Calculated properties

| Crystal | Symmetry | Method | Result |
|---|---|---|---|
| La<sub>3</sub>Mg<sub>3</sub>TlIn<sub>2</sub> | #189 | r²SCAN | shortest Mg–In bond length 3.04 Å; shortest Mg–Tl bond length 3.08 Å; shortest La–Tl bond length 3.34 Å |
| KCuPdF<sub>6</sub> | #3 | r²SCAN | shortest Cu–F bond length 1.89 Å; shortest Pd–F bond length 1.94 Å; shortest K–F bond length 2.55 Å |
| HfZrPd2 | P4/mmm | r²SCAN | shortest Hf–Pd bond length 2.88 Å; shortest Zr–Pd bond length 2.88 Å |
| TaCoCuGa | #216 | r²SCAN | shortest Co–Ga bond length 2.58 Å; shortest Ta–Co bond length 2.58 Å; shortest Ta–Cu bond length 2.58 Å |